| Compound | Symmetry | Case | Theory | Remark | Result |
|---|---|---|---|---|---|
| Mg2ScCu | P4mm | neutral Cu-on-Mg antisite (12-fold site), 32-atom cell | LDA | - | density of states within about 0.4 eV of the Fermi energy 0.655 states/eV per atom |
| MgHg<sub>2</sub>Te<sub>3</sub> | Imm2 | - | PBEsol | doubtful: the gap is so narrow that the bands may be inverted | orientationally averaged effective hole mass (harmonic average) 0.089 m_e |
| Cs<sub>4</sub>BaCaCl<sub>4</sub>IBr<sub>3</sub> | Amm2 | - | PBEsol | - | ΔE<sub>f</sub> -2.14 eV/atom |
| CoAg<sub>2</sub>Cu<sub>3</sub> (10-10) | P-3m1 | 6.9 Å film | r2SCAN | - | surface energy per unit area 1.23 J m⁻² |
| Ni<sub>2</sub>SnAs | Pmmn | Ge atom occupying a Sn lattice site (Ge<sub>Sn</sub>), 1 in 8 | HSE06 | - | density of states within about 0.4 eV of the Fermi energy 0.329 states/eV per atom |
| NbW<sub>2</sub>Mo<sub>5</sub> | I4/mmm | - | r2SCAN+SOC | - | density of states within about 0.4 eV of the Fermi energy 0.464 states/eV per atom |
| Y<sub>2</sub>PtSi (010) | Amm2 | 4.0 Å film | r2SCAN+SOC | - | ionization energy 2.19 eV |
| Hf2PtSe4Te2 | - | sheet | HSE06 | - | calculated maximum bandgap in the neighbourhood of the Fermi energy 0.721 eV; calculated occupied-unoccupied gap 0.721 eV |
| MgZnS2 | Pmc21 | Cd substituting for Zn, 1 in 8 | r2SCAN | - | calculated maximum bandgap in the neighbourhood of the Fermi energy 3.230 eV; calculated occupied-unoccupied gap 3.230 eV |
| Hf<sub>2</sub>WAl<sub>2</sub>Ga | C2/m | - | HSE06 | - | bulk elastic modulus 155 GPa |
| Li8O2Br3Cl | Amm2 | - | CAM-B3LYP | doubtful: it includes the strain energy of another functional's geometry | mixing energy relative to Li<sub>4</sub>OBr<sub>2</sub> and Li<sub>4</sub>OCl<sub>2</sub> in the I4/mmm structure 3.021 meV atom⁻¹ |
| CuIn2Bi2 | C2/c | Cd substituting for In, 1 in 12 | LDA | doubtful: it includes the strain energy of another functional's geometry | substitutional energy 0.14 eV |
| InGa<sub>4</sub>PSb<sub>4</sub> (11-20) | R3m | 6.4 Å film | BLYP | doubtful: it includes the strain energy of another functional's geometry | surface energy per unit area 0.27 J m⁻² |
| Ag<sub>4</sub>Zn<sub>5</sub>Al (110) | P4/mmm | 7.9 Å film | BEEF-vdW | - | workfunction 4.49 eV |
| ZrMo2O8 | C2/c | - | LDA | doubtful: it includes the strain energy of another functional's geometry | ΔE<sub>f</sub> -2.72 eV/atom |
| CoPt3 | Pmmm | (110) surface, 8.8 Å film | r2SCAN | - | density of states within about 0.2 eV of the Fermi energy 0.949 states/eV per atom; DOS spin polarization near E<sub>F</sub> -30.53 %; largest local magnetic moment (spin contribution) 2.299 μ_B |
| SrAuP | P213 | Y substituting for Sr, 1 in 8 | r2SCAN+rVV10 | doubtful: it includes the strain energy of another functional's geometry | substitutional energy 0.41 eV |
| FeRh5Ga4 | P4/mmm | (110) surface, 6.3 Å film | r2SCAN+rVV10 | - | surface energy per unit area 1.89 J m⁻² |
| La2WN4 | Fddd | (010) surface, 13.3 Å film | HISS | - | ionization energy 5.09 eV |
| Pt<sub>4</sub>AuSn | P2<sub>1</sub>/m | - | r2SCAN | - | shortest interatomic distance d<sub>min</sub> 2.764 angstrom |
| Ca<sub>3</sub>Au<sub>2</sub>AgIn<sub>3</sub> (10-10) | P-62m | 13.7 Å film | PBEsol | - | surface energy per unit area 0.97 J m⁻² |
| Cd<sub>2</sub>Zn<sub>3</sub>S<sub>5</sub> (010) | Cm | 7.8 Å film | r2SCAN | - | surface energy per unit area 0.48 J m⁻² |
| dicobalt nitride (Co<sub>2</sub>N) | Pnnm | (100)-oriented surface, 8.4 Å film | HSE06 | doubtful: it includes the strain energy of another functional's geometry | surface energy per unit area 2.13 J m⁻² |
| AuCoS<sub>2</sub> | P2/c | - | r2SCAN+rVV10 | - | cell volume per atom 16.4 A^3/atom |
| SrCaNCl | R3m | - | PET-OMAD-S (machine-learned potential) | - | ΔE<sub>f</sub> -1.60 eV/atom |
| strontium tellurate (SrTeO<sub>4</sub>) | P2/c | (010)-oriented surface, 12.1 Å film | BEEF-vdW | - | surface energy per unit area 0.47 J m⁻² |
| hexagonal Y166 | #191 | Ti substituting for Mn (Ti_Mn), sublattice concentration 1/18 | r2SCAN | doubtful | lattice parameter a 5.677 angstrom; c lattice constant 9.191 angstrom; mean distance between the dopant and its 10 nearest neighbours 2.858 angstrom; change in average atomic volume 0.158 % |
| Au<sub>4</sub>Al (010) | Cmmm | 19.5 Å film | r2SCAN+SOC | - | surface energy per unit area 1.06 J m⁻² |
| HfNbTaTiC4 | P-1 | - | HSE12+SOC | doubtful: it includes the strain energy of another functional's geometry | mixing energy relative to HfNbTi<sub>2</sub>C<sub>4</sub> and HfNbTa<sub>2</sub>C<sub>4</sub> in the C2/m structure -15.33 meV atom⁻¹ |
| MnCo<sub>4</sub>In | F-43m | neutral In vacancy defect (Vac<sub>In</sub>), 24-atom cell, from the pure elements | HSE06 | doubtful: it includes the strain energy of another functional's geometry | formation energy E<sub>f</sub> 2.99 eV |
| BGO (BGO) | - | Ta atom occupying a Bi lattice site (Ta<sub>Bi</sub>), 1 in 8 | N12 | doubtful: the moment doesn't fit the electron count, so bands are partly filled on this k-mesh | total magnetic moment per cell 0.522 μ_B; largest local magnetic moment (spin contribution) 0.071 μ_B |
| β-bismuth fluoride (100) | - | 13.0 Å film | r2SCAN | - | surface energy per unit area 0.55 J m⁻² |